1. clean Ru(0001), band of the Ru-C stretch of CH bonded to two C, Pt and Ru (mixed with the skeletal bend at CH bonded to two C, Pt and Ru; 2 modes per cell) at the reacting site after the step Pt(MeCp)Me3 → C9H15Pt* + H* (Pt(MeCp)Me3 dissociates at a C-H bond of the ring's methyl), cell area 1.0 nm²: GGA-PBEsol (remark: not checked against measurements; the product may have lower forms) IR intensity per cell with the field normal to the surface 11 km/mol
2. bare (010) β-Ga$_{2}$O$_{3}$, surface O atom (bonded to 2 Ga, and to Ga of the adsorbate; 0.4 Å above the adsorbate-free surface's top heavy atom) beside reacted GaEt3 (split into C4H10Ga (on O) and C2H5 (on Ga)), surface coverage 0.73 nm⁻²: r²SCAN ΔSCF on r²SCAN+rVV10 geometries (remark: its lab check passed, but had no case like this; the surface is metastable, as it has a lower form; other products may be lower) O 1s core-level binding energy (CLBE, from the surface's pre-adsorption vacuum level, aligned to one measured peak) 537.19 eV, ΔE$_{B}$(O 1s) relative to the substrate line 0.85 eV, initial-state part of BE(O 1s) − BE(substrate O 1s) 0.96 eV, final-state contribution to the O 1s core-level shift relative to the substrate peak -0.11 eV
3. atomic C on the TiN(100) surface, 1.4 C atoms/nm², most stable site: rev-vdW-DF2 (remark: this method missed its lab check on pure metals; run without spin, though it may be magnetic) adsorption energy E$_{ads}$ of C referenced to CH$_{4}$(g) − 2 H$_{2}$(g) (negative when exothermic) 3.37 eV
4. cyclic adsorbate cyclo[C(CH3)(NCH3)N(CH3)Si] on a Co(0001) slab: rev-vdW-DF2 minimum adsorbate–surface N–Co distance 1.96 Å, minimum adsorbate–surface C–Co distance 2.07 Å, minimum adsorbate–surface Si–Co distance 2.19 Å, maximum C-N bond length within the adsorbate 1.48 Å, C–C bond length in the adsorbate 1.53 Å, adsorbate C–Si bond length 2.35 Å
5. HfO2 on Si(001), Si atom (bonded to 4 Si at 2.41 to 2.54 Å; 0.8 Å from the defect's centre; 4.0 Å into the Si from the interface) at a Si vacancy (charge -1; spin moment 1 μB; 4.6 Å into the Si from the interface) in a stack: r²SCAN ΔSCF on HSE06 geometries (remark: atoms' shifts narrowly missed their lab check; one small model of the interface; the mean of any spin-split line; atoms move off their sites; the frozen core made Si's shifts 12% too large in test molecules) Si 2p binding energy shift with respect to the average in the interior of defect-free silicon 0.22 eV
6. V_N near the Si$_{3}$N$_{4}$/Al$_{0.25}$Ga$_{0.75}$N interface on the polar faces of Al$_{0.25}$Ga$_{0.75}$N, 1.5 Å on the a-Si$_{3}$N$_{4}$ side of interface 1, Al$_{0.25}$Ga$_{0.75}$N(0001) metal face, at a site bonded to 1 Ga + 2 Si: HSE (remark: one site in one model; the defect moves or rebonds away from this site; not converged with the cell's size; this method missed its lab check; includes rebonding) mass-weighted atomic displacement on charge capture or emission, ΔQ (+1/-1) 7.9 amu^½ Å
7. ferroelectric orthorhombic hafnium(IV) oxide, N$_{O}$ defect, O site in a shell of 3 Hf, mean radius 2.10 Å, charge states 0 and -1 with net moments of 1 μB and 0 μB respectively, the -1 state being metastable: HISS (remark: such values missed their lab check) FWHM at 0 K of the luminescence from electron capture by a centre of charge 0 0.54 eV, free-to-bound emission linewidth at 0 K (hole capture in charge state -1) 0.55 eV
8. AlN (aluminium nitride), Ca$_{Al}$ defect, charge 0, spin 1/2, about Cs symmetry, nucleus: Al with 4 N at 1.87 to 1.90 Å, 4.53 Å from the atom with the most spin, mean of 2 alike: r²SCAN on HSE06 geometries ²⁷Al nuclear quadrupole coupling constant (NQCC) -2.56 MHz, Voronoi atomic spin population ρ 0.005 electrons
9. wurtzite CaO with 2 Zn on Ca sites in a 16-formula-unit supercell, one SQS, cell shape and volume relaxed to zero stress, space group Pm: r²SCAN+rVV10 (remark: not checked against measurements; the wurtzite cell's phonons weren't tested) length of the shortest cell axis 3.879 Å, length of the intermediate cell axis 3.892 Å, length of the longest unit-cell vector 4.756 Å, volume per formula unit 31.06 Å^3, maximum displacement from an ideal lattice site 0.73 Å
10. reaction Si$_{3}$H$_{8}$* → SiH$_{3}$SiH$_{2}$* + SiH$_{3}$* on Si-terminated C54-TiSi$_{2}$(111) precovered with 1.7 C$_{6}$H$_{6}$ per nm², surface cell area 1.82 nm²: optB88-vdW//rev-vdW-DF2 (remark: the same calculation in rev-vdW-DF2 missed its lab check on clean surfaces' barriers; a pose with a barely broken bond is lower; an adsorbed state may be short-lived; it may split as it lands) forward activation barrier from the adsorbed reactant 0.94 eV
11. otherwise clean Si$_{0.5}$Ge$_{0.5}$(001)(2×1) of an unrelaxed epilayer lattice-locked to silicon, −2.0% biaxial strain, reaction GeH2* → GeH* + H* (decomposition of an adsorbed fragment; the group's H moves to a surface Si atom that is two bonds from its site) bridging the two atoms of one dimer (Si and Si), 2.36 nm² surface cell: r²SCAN+rVV10 (remark: this method missed its lab check on barriers; one random arrangement of the alloy; the path was followed in a higher electronic state) ΔE‡ 0.74 eV
12. fluorinated rutile GeO2(110), with 5.6 terminal F and 5.6 bridging F per nm², after adsorbing 7.5 HF per nm², 1.07 nm² cell: r²SCAN+rVV10 (remark: a rebuilt layer, which a real surface needn't reach; sensitive to the slab's thickness) Q$_{Bader}$ (mean) of added F bound to 1 Ge -0.70 e, mean F-Ge bond length for added F bonded to 1 Ge 1.714 Å